DFT results

Compound	Symmetry	Case	Theory	Remark	Result
Cs4AuHCl2	P2/m	Te substituting for Cl (site 1 of 2), 1 in 8	HSE06	-	theoretical maximum gap around the Fermi energy 2.192 eV; theoretical E_gap (HOMO-LUMO) 0.953 eV; net spin magnetic moment per cell 1 Bohr magnetons; largest atomic spin magnetic moment 0.805 Bohr magnetons
CaY2Au2AgIn3	Imm2	-	r2SCAN	-	Debye characteristic temperature from elastic data 226.8 K
Ti4GaC2S	P-6m2	S_C× defect, 32-atom supercell	r2SCAN	-	density of electronic states g(E) within roughly 0.4 eV on either side of the Fermi level 0.347 states/eV per atom
VP4	C2/c	-	r2SCAN	-	average distance between V and its 6 nearest neighbours 2.379 Å
CrFeNi6	P4/mmm	-	r2SCAN+rVV10	-	density of electronic states g(E) within roughly 0.4 eV on either side of the Fermi level 0.855 states/eV per atom; spin polarisation near the Fermi level 14.09 %; largest atomic spin magnetic moment 3.207 Bohr magnetons
Ir3Si2	P-3m1	(11-20) surface plane, film 4.0 angstroms in thickness	PBEsol	-	work function φ 5.3 eV
Bi2FeAlO6	R-3	V_Bi× defect, 40 atoms per supercell, pure elements as reference	PBEsol	not the ground state	defect formation enthalpy ΔHf 3.0 eV
Cu2PdGeSe4	I-42m	Sb_Se defect, 1 of 16 replaced	r2SCAN	-	a 5.705 Å; c-axis length 10.78 Å; average nearest-neighbor distance at the 4-coordinate dopant site 2.585 Å; atomic volume change ΔΩ/Ω0 0.941 %
LaYGe3	Cmcm	(001) surface, 8.0 Å film	LDA	doubtful: it includes the strain energy of another functional's geometry	E_surf 1.2 J m⁻²
tolovkite (IrSbS)	P213	(001) surface, 6.0 Å film	r2SCAN	-	E_vac − E_CBM 4.5 eV
K2NaZnF6	Fm-3m	(110) surface plane, film 5.9 angstroms in thickness	LDA	-	density of electronic states g(E) within roughly 0.2 eV on either side of the Fermi level 0.610 states/eV per atom
CoCu2	P2/m	-	r2SCAN	-	atomic volume 11 Å^3/atom
CuIrS2	R-3m	(11-20) surface plane, film 14.3 angstroms in thickness	HSE12s	-	theoretical minimum vertical band gap 1.310 eV
FrNa2P	Pmmn	-	r2SCAN	-	a 4.976 Å; b 7.057 Å; c-axis length 7.468 Å
Ag5Cu4	Fmm2	(100) surface, 7.8 Å film	HSE06	doubtful	density of electronic states g(E) within roughly 0.2 eV on either side of the Fermi level 0.272 states/eV per atom
Ca3SbBr3	Pm-3m	-	mBEEF	-	atomic volume 33 Å^3/atom